Si2N2O (Cmc21), F on O's site next to a vacancy of Si, charge -2, spin 1/2, about C1 symmetry, nucleus: Si with 3 N at 1.63 to 1.79 Å and 1 O at 1.66 Å, 4.46 Å from the atom with the most spin by HSE06 -> integrated spin magnetization in the atom's Voronoi volume 0.005 electrons, site-projected net spin of s character (PAW sphere) 0.001 electrons, PAW-sphere p spin population of the atom 0.002 electrons, Nd↑ − Nd↓ in the atom's PAW sphere 0.002 electrons
diamond cubic silicon, carbon-zinc pair (C_{Si}–Zn_{Si}), charge 0, spin 1, about C3v symmetry, nucleus: Si with 4 Si at 2.36 Å, 5.95 Å from the atom with the most spin, mean of 6 alike by r²SCAN on HSE06 geometries -> integrated spin magnetization in the atom's Voronoi volume 0.016 electrons
zinc-blende SiGe, phosphorus-vacancy pair (P_{Ge}–V_{Si}), an ordered alloy, charge -1, spin 1, about C3v symmetry, nucleus: Si with 4 Ge at 2.40 to 2.43 Å, 2.43 Å from the atom with the most spin, mean of 6 alike by r²SCAN on HSE06 geometries (remark: the ground state is unsure) -> integrated spin magnetization in the atom's Voronoi volume 0.060 electrons
α-germanium, divacancy (V_{Ge}–V_{Ge}), at the measured lattice, charge -2, spin 1, about C2h symmetry, nucleus: Ge with 4 Ge at 2.45 to 2.49 Å, 4.41 Å from the atom with the most spin, mean of 2 alike by DD-PBE0 on HSE06 geometries (remark: the ground state is unsure; probably depends on the cell's size) -> integrated spin magnetization in the atom's Voronoi volume 0.011 electrons
zinc-blende gallium(III) phosphide (F-43m, no. 216), gallium–phosphorus divacancy (V_{Ga}–V_{P}), charge +1, spin 1/2, about Cs symmetry, nucleus: Ga with 4 P at 2.31 to 2.41 Å, 4.48 Å from the atom with the most spin, mean of 2 alike by PBEsol on HSE06 geometries -> integrated spin magnetization in the atom's Voronoi volume 0.000 electrons
β-silicon nitride (P63/m, no. 176), phosphorus-vacancy pair (P_{Si}–V_{N}), charge -1, spin 1/2, on the N site with 3 Si at a mean 1.74 Å, about C1 symmetry, nucleus: P with 3 N at 1.74 to 1.78 Å, part of the defect and with the most spin by DD-PBE0 on HSE06 geometries (remark: this charge is never the stable one) -> integrated spin magnetization in the atom's Voronoi volume 0.223 electrons
4H-silicon carbide, iron at an interstitial site (Fe_{i}), 4H polytype, charge 0, spin 1, about C3v symmetry, nucleus: Fe with 4 C at 1.83 to 2.05 Å and 6 Si at 2.21 to 2.33 Å, part of the defect and with the most spin by HSE06 -> integrated spin magnetization in the atom's Voronoi volume 1.678 electrons, site-projected net spin of s character (PAW sphere) 0.008 electrons, PAW-sphere p spin population of the atom 0.027 electrons, Nd↑ − Nd↓ in the atom's PAW sphere 1.630 electrons
α-aluminium oxide (R-3c, no. 167), iron at an interstitial site (Fe_{i}), charge -1, spin 1/2, about C1 symmetry, nucleus: Fe with 3 O at 1.86 to 2.08 Å and 3 Al at 2.14 to 2.26 Å, part of the defect and with the most spin by PBEsol on HSE06 geometries (remark: this charge is never the stable one) -> integrated spin magnetization in the atom's Voronoi volume 0.991 electrons
InGaZnO4 (P2/m), W on In's site next to a vacancy of Ga, Ga and Zn ordered in rows, charge +2, spin 1, on the In site with 6 O at a mean 2.19 Å, about C1 symmetry, nucleus: W with 7 O at 1.79 to 2.44 Å, part of the defect, 4.5 Å from the atom with the most spin by r²SCAN on HSE06 geometries -> integrated spin magnetization in the atom's Voronoi volume 0.000 electrons
ferroelectric orthorhombic hafnium dioxide, fluorine substitutional on oxygen (F_{O}), charge 0, spin 1/2, on the O site with 3 Hf at a mean 2.10 Å, about C1 symmetry, nucleus: F with 3 Hf at 2.19 to 2.28 Å and 1 O at 2.49 Å, part of the defect, 2.19 Å from the atom with the most spin by HSE06 (remark: this charge is never the stable one; the electron may be partly the host's own) -> integrated spin magnetization in the atom's Voronoi volume 0.008 electrons
α-quartz silicon dioxide, boron-hydrogen pair (B_{Si}–H_{i}), charge +1, spin 1/2, about C1 symmetry, nucleus: Si with 4 O at 1.60 to 1.65 Å, 3.39 Å from the atom with the most spin by DD-PBE0 on HSE06 geometries (remark: HSE06, which gave the structure, may spread the hole too far) -> integrated spin magnetization in the atom's Voronoi volume -0.001 electrons
HfZrO4 (Pc), Si on Hf's site, polar orthorhombic phase, Hf and Zr in alternate (001) planes, charge +1, spin 1/2, about C1 symmetry, nucleus: Hf with 7 O at 2.08 to 2.22 Å, 3.49 Å from the atom with the most spin by DD-PBE0 on HSE06 geometries -> integrated spin magnetization in the atom's Voronoi volume -0.002 electrons
monoclinic zirconium oxide (P21/c, no. 14), oxygen vacancy (V_{O}), charge -1, spin 1/2, on the O site with 4 Zr at a mean 2.21 Å, about C1 symmetry, nucleus: Zr with 6 O at 2.03 to 2.32 Å, 3.31 Å from the atom with the most spin by HSE06 -> integrated spin magnetization in the atom's Voronoi volume 0.084 electrons, site-projected net spin of s character (PAW sphere) 0.005 electrons, Nd↑ − Nd↓ in the atom's PAW sphere 0.051 electrons
zinc-blende InP (F-43m), interstitial In, charge +2, spin 1/2, about Td symmetry, nucleus: P with 4 In at 2.55 Å, 10.55 Å from the atom with the most spin, mean of 12 alike by HSE06 -> integrated spin magnetization in the atom's Voronoi volume 0.003 electrons, PAW-sphere p spin population of the atom 0.002 electrons
wurtzite aluminum nitride, carbon-vacancy pair (C_{N}–V_{N}), charge +1, spin 1/2, about Cs symmetry, nucleus: Al with 4 N at 1.87 to 1.91 Å, 2.98 Å from the atom with the most spin, mean of 2 alike by PBEsol on HSE06 geometries -> integrated spin magnetization in the atom's Voronoi volume 0.003 electrons
rutile (titania), oxygen vacancy (V_{O}), charge +1, spin 1/2, about Cs symmetry, nucleus: Ti with 6 O at 1.99 to 2.05 Å, with the most spin by HSE06 (remark: the defect's images may have set the spin's place; its structure isn't quite that of the measured centre) -> integrated spin magnetization in the atom's Voronoi volume 0.694 electrons, site-projected net spin of s character (PAW sphere) 0.006 electrons, PAW-sphere p spin population of the atom 0.006 electrons, Nd↑ − Nd↓ in the atom's PAW sphere 0.677 electrons